- Ba₂RhZn₃Ge₄ [P4̄m2, #115]: r2SCAN meta-GGA wavelength of the dip in R(λ) 620 nm, reflectance R(λ_dip) 52 %
- MgAg4Ga2 [Fddd]: r2SCAN meta-GGA interband part of Im ε(ω) at a photon energy of 0.5 eV 56, interband part of Im ε(ω) at a photon energy of 0.75 eV 59, interband part of Im ε(ω) at a photon energy of 1 eV 61, interband part of Im ε(ω) at a photon energy of 1.25 eV 51, interband part of Im ε(ω) at a photon energy of 1.5 eV 39, interband part of Im ε(ω) at a photon energy of 2 eV 25
- α-quartz-type AlPO₄: HSE06 hybrid DFT calculated band-gap energy 7.71 eV; vs lab value: AlPO4 (phase not stated): optical gap = 8.1 eV
- CrMnPtGa [F4̄3m, #216]: r2SCAN meta-GGA lightness (L*) 72, CIE 1976 a* coordinate -2, b* (CIELAB color) 4, CIE 1976 a,b chroma 4